- a free-standing (111) film of 5 cation layers cut from polar orthorhombic (Pca21) ZrO2, polar axis c, at +3% biaxial strain, with 1 × (OH⁻ added on the positive face and H⁺ added on the negative face) per 49 Å² cell: r2SCAN+rVV10 (remark: not checked against measurements; sensitive to the arrangement of H; the k-mesh can miss a band edge) electron affinity (from the bulk band edge, polarization's positive face) 2.69 eV, electron affinity (from the bulk band edge, polarization's negative face) 1.90 eV
- gas-phase reaction Fe(C6H6)(dmbd) → Fe(dmbd) + C6H6, dmbd: 2,3-dimethylbutadiene: a collision-limit estimate on PBE0-D3(BJ) (remark: not checked against measurements) log10 of an upper bound on the high-pressure rate constant in s⁻¹ (200 °C) 3.5, log10 of an upper bound on the high-pressure rate constant in s⁻¹ (300 °C) 6.5, log10 of an upper bound on the high-pressure rate constant in s⁻¹ (400 °C) 8.6
- near-interface Si dangling bond with three N back-bonds at Si3N4 on both polar faces of Al0.25Ga0.75N, 5.1 Å into the amorphous Si3N4 from interface 2, the N face, (000-1), of Al0.25Ga0.75N against Si3N4, total charge 0, reaction: Si• + HF → Si-F + H: HISS (remark: one path at one site in one model; a higher saddle may be missing; more than one step, with one saddle converged; not checked against measurements) reverse barrier 0.81 eV
- bare Ge(100), with buckled dimers (p(2×2)), etch step CH3Cl(g) → CH3 (on 1 Ge) + Cl (on 1 Ge) (CH3Cl breaking its C-Cl bond), 1.28 nm² cell: HSE06-D3(BJ)//r2SCAN+rVV10 (remark: not checked against measurements) activation barrier (from the adsorbed state) 0.41 eV, transition-state energy (relative to the separated reactants) -0.15 eV, reverse barrier 2.18 eV, overall barrier (largest rise from any state to a later one) 0.41 eV
- [MoO2(C6H5O7)(OH)]²⁻ dianion in the aqueous phase, distorted octahedral, singlet, ligand bound by 1 alcohol O and 2 carboxyl O, protonated at carboxyl O; ligand, in any protonation state: citrate: ωB97M-V/SMD//B3LYP-D4 with no outer waters intrinsic atomic orbital charge on Mo 1.85 e, intrinsic atomic orbital charge on the citrate ligand -2.07 e, mean intrinsic atomic orbital charge per oxo ligand -0.67 e, intrinsic atomic orbital charge on the hydroxide ligand -0.44 e, intrinsic atomic orbital charge on the most positive H 0.400 e
- beta-nickel monoaluminide, Be incorporated on the Ni sublattice: r2SCAN (remark: not checked against measurements) relaxation volume -0.1 Å³, slope of the formation energy with tensile biaxial strain in the (001) plane 1 meV/%, slope of the formation energy with tensile strain under uniaxial stress along [100] 0 meV/%
- gas-phase bond fission of CrO2Br yielding CrO2 + Br: B2GP-PLYP-D3(BJ)//ωB97X-D3(BJ) (remark: not checked against measurements; spin-contaminated) bond dissociation energy at 0 K 3.51 eV
- polar orthorhombic (Pca21) ZrO2 with Gd on 3.12% of the cation sites, Ga on 3.12% of the cation sites and compensating vacancies on 1.56% of the O sites, stress-free, one quasi-random Zr30GdGaO63 cell, lowest unconstrained path found for polarization reversal in 32 formula units: HSE06 on r2SCAN+rVV10 geometries (remark: not checked against measurements; its saddle is one of uniform reversal) switching barrier 20.7 meV per formula unit
- bare Mo(110), Si atom (in C2H6Si; bonded to 2 C, and to 3 Mo of the surface) of the adsorbed product of the step SiMe3* → SiMe2* + Me* (earlier: SiMe3(NMe2) dissociates at its bond to NMe2), coverage 0.89 per nm²: r2SCAN ΔSCF on r2SCAN+rVV10 geometries (remark: its lab check passed, but had no case like this; the product may have lower forms) core-level Si 2p3/2 binding energy (from the Fermi level, calibrated to one measured line) 99.22 eV
- polar orthorhombic (Pca21) HfO2 with Lu on 6.25% of the cation sites and compensating vacancies on 1.56% of the O sites, stress-free, one quasi-random Hf30Lu2O63 cell, uniform polarization reversal through the tetragonal structure: PBEsol (remark: not checked against measurements; the tetragonal structure is distorted) switching barrier 61.9 meV per formula unit, energy of the reversed state relative to the start, with the dopants left in place 10.5 meV per formula unit, spontaneous polarization (half the charge switched along c) 50.1 μC/cm²
- gas-phase reaction TeH(tBu) → TeH + tBu: PBE0-D3(BJ) Te-C distance to the leaving ligand in the reactant 2.189 Å, total Wiberg-Mayer bond order to the leaving ligand 0.92, relaxed force constant of the bond that breaks 172 N/m, Bader charge on the leaving ligand in the reactant -0.12 e, electronic dissociation energy to unrelaxed fragments 252 kJ/mol
- ordered In0.75Al0.25As in P-43m, La incorporated on the In sublattice, ordered alloy: DD-RSH-CAM only stable charge 0.00 e
- atomic I adsorbed on Si-terminated ZrSi2(021) (axes c < a < b): rev-vdW-DF2 (remark: this method missed its lab check) adsorption energy (negative if bound) -3.02 eV, formation energy (against HI(g) and H2(g)) -1.89 eV
- GaAs (gallium arsenide) in F-43m, ordered Sb-for-As substitution (1 per 4 As sites), neutral Ga4As3Sb supercell, space group P-43m, (111)[11-2] shear, all other stress components relaxed: r2SCAN true shear stress (at 21% shear strain) 4.94 GPa, true shear stress (at 24.5% shear strain) 5.23 GPa, true shear stress (at 28% shear strain) 5.44 GPa, true shear stress (at 31.5% shear strain) 5.41 GPa, true shear stress (at 35% shear strain) 5.35 GPa, true shear stress (at 38.5% shear strain) 5.37 GPa
- Ru(tmm)(CO)2* → Ru(CO)2* + tmm* on the Ru(0001) surface, tmm: trimethylenemethane: rev-vdW-DF2 (remark: this method missed its lab check; the saddle has no imaginary mode on a rigid slab) activation barrier from the adsorbed reactant 0.55 eV
- cobalt adatom on niobium (110): r2SCAN+rVV10 (remark: this method missed its lab check on metal adatoms; functionals disagree on its spin) adsorption energy from the free atom (negative if bound) -4.100 eV
- hydroxylated wurtzite ZnO(0001) surface with 5.6 OH per nm² in bridge sites, N atom (bonded to 2 H and C, and to Zn of the surface; donating 2 H bonds to O) of intact adsorbed aniline, adsorbate coverage of 0.92 per nm²: PBEsol ΔSCF on r2SCAN+rVV10 geometries (remark: the slab has an unscreened polarization field; the slab's own field lowers the top's lines by roughly 0.2 eV against the substrate's; a bond of the surface opens) core-level N 1s binding energy (from the vacuum level of the adsorbate-free surface, calibrated to one measured line) 403.09 eV
- initially bare CoSi2(111), ending in a Si-Co-Si trilayer, after adsorbing 12.8 F per nm², removal of one surface atom as CoF3(g), cell area 1.10 nm²: RPBE//r2SCAN+rVV10 (remark: not checked against measurements; a rebuilt layer, which a real surface needn't reach; an upper bound) removal energy (at the easiest site found, with any ligands taken from the surface) 5.62 eV
- gas-phase bond fission of GeH3F yielding GeH3 + F: r2SCAN-D4//ωB97X-D3(BJ) (remark: not checked against measurements) bond dissociation energy at 0 K 5.26 eV
- Cl at the Cu(111)/TaN(0001) coincidence interface with N-terminated WC-type TaN, solute occupying an Cu site 1.4 Å from the interface plane, one per 0.66 nm², surface cells matched 4:3, rotated by 30°, TaN strained -0.6% and -0.6%: r2SCAN (remark: not checked against measurements; an idealized interface, with no sites tried inside the TaN) segregation energy from a substitutional site in bulk Cu (negative if bound) -0.24 eV
- gas-phase dissociative ionization e⁻ + Si(NH2)(NMe2)3 → Si(NH2)(NMe2)2⁺ + NMe2 + 2 e⁻: r2SCAN-D4//ωB97X-D3(BJ) (remark: not checked against measurements) thermochemical threshold energy at 0 K 8.96 eV
- gaseous AsClBr, name: bromochloroarsenic: ωB97M-V//ωB97X-D3(BJ) change in the cation's energy on relaxing from the neutral's geometry -0.15 eV
- HCl/monolayer WS2, freestanding, molecularly adsorbed at 0.72 per nm²: RPBE-D3//r2SCAN+rVV10 (remark: not checked against measurements) adsorption energy (negative if bound) -0.19 eV
- HfZrO4 in Pc, Mn on Hf's site, net spin 3 μB at charge 0 and 4 μB at charge -1: HSE06 transition level above valence band (0/-1) 1.81 eV, transition level below conduction band (0/-1) 3.81 eV
- Rh (rhodium) in Fm-3m, self-supporting film (orientation (111), thickness 0.44 nm), 2 atomic layers thick, [1-21] transport direction, T = 300 K: PBEsol + non-self-consistent spin-orbit coupling on rescaled r2SCAN geometries (remark: not checked against measurements; the relaxation wasn't fully converged) ballistic conductance per width 11.4 G₀/nm, ballistic conductance per cross-sectional area 2.02 ×10¹⁵ S/m², ratio to the bulk's ballistic conductance per area 0.889, ratio to the bulk's conductivity (at the same constant relaxation time) 0.671
- missing oxygen atom in amorphous In-Ga-Zn oxide with In, Ga and Zn in the atomic ratio 3:1:2, sample-averaged, Fermi level at the conduction band minimum (n-type limit), ½O2 reference: HISS (remark: a learned potential made the glass; not checked against measurements) formation energy at the most stable site (charge +2) 2.39 eV, formation energy at the most stable site (charge 0) 2.69 eV
- amorphous In-Ga oxide (In:Ga = 1:2), O atom (neighbours Ga at 1.91 Å (which has 4 O), In at 2.18 Å (5 O), In at 2.27 Å (6 O), In at 2.42 Å (4 O); 3.4 Å from the defect) at an O vacancy (charge +1; the missing O was bonded to 1 In and 2 Ga; nearest metals In at 2.1 Å, Ga at 2.3 Å, Ga at 2.4 Å, In at 3.1 Å and Ga at 3.5 Å): r2SCAN (remark: not checked against measurements; a learned potential made the glass; this form is never the stable one in HSE06) isotropic ¹⁷O hyperfine coupling -68.0 MHz, principal ¹⁷O hyperfine value (smallest in size) -57.6 MHz, principal ¹⁷O hyperfine value (middle in size) -57.9 MHz, principal ¹⁷O hyperfine value (largest in size) -88.4 MHz
- LaNi4Si in Cmmm, r2SCAN-optimized geometry with lattice parameters c < a < b: r2SCAN + SOC + Boltzmann transport with a constant mean free path (remark: the same calculation in r2SCAN missed its lab check) ordinary weak-field Hall coefficient at 295 K (negative if electron-like) (field along a) -0.736 ×10⁻¹⁰ m³/C, ordinary weak-field Hall coefficient at 295 K (negative if electron-like) (field along b) 0.178 ×10⁻¹⁰ m³/C, ordinary weak-field Hall coefficient at 295 K (negative if electron-like) (field along c) -2.51 ×10⁻¹⁰ m³/C, ordinary weak-field Hall coefficient at 295 K (negative if electron-like) (averaged over directions) -1.02 ×10⁻¹⁰ m³/C
- near-interface trivalent germanium (two Ge back bonds, one O back bond), GeO2 on Ge(001), 0.9 Å into the Ge from interface 1, total charge 0, reaction: Ge• + H2O → Ge-OH + H: HSE06 (remark: one path at one site in one model; the released atom ends up bonded, not free; an end point may not be fully relaxed; the path dips below its start; not checked against measurements) energy of the initial state relative to the neutral dangling bond alone and H2O in the gas 0.25 eV
- shorted SrRuO3(001)/BaTiO3(001)/SrRuO3(001) MFM stack (tetragonal P4mm ferroelectric, SrO electrode termination), 17 cation planes thick, ending in TiO2, cubic perovskite SrRuO3 strained to fit the film, abrupt single-domain model, with Zr in place of all the outermost cations at its top interface: PBEsol on r2SCAN+rVV10 geometries (remark: not checked against measurements; a band edge is near the Fermi level in r2SCAN+rVV10, so carriers may spill into the film; such voltages were far off in lab checks, mostly with the wrong sign) built-in voltage (top electron barrier minus bottom, at zero displacement field) 0.01 V
- GaN (gallium nitride), P incorporated on the N sublattice, spin state with total moment 1 μB for defect charge +1 and 0 μB for defect charge 0: DD-r2SCAN (remark: from an extrapolated curve; such barriers missed their lab check, and real ones can be far lower) classical capture barrier from the configuration-coordinate curves (hole capture at charge 0) 0.00 eV, Marcus capture barrier (hole capture at charge 0) 0.00 eV
- β-silicon nitride in P63/m, complex of O incorporated on the N sublattice and C incorporated on the Si sublattice, charge 0, spin 1/2, on the N site with 3 Si at a mean 1.73 Å, about Cs symmetry, nucleus: Si with 4 N at 1.73 to 1.74 Å, 4.68 Å from the atom with the most spin, mean of 2 alike: HSE06 (remark: the isotropic part lacks core polarization) principal ²⁹Si hyperfine value (smallest in size) -3.98 MHz, principal ²⁹Si hyperfine value (middle in size) -4.31 MHz, principal ²⁹Si hyperfine value (largest in size) -4.35 MHz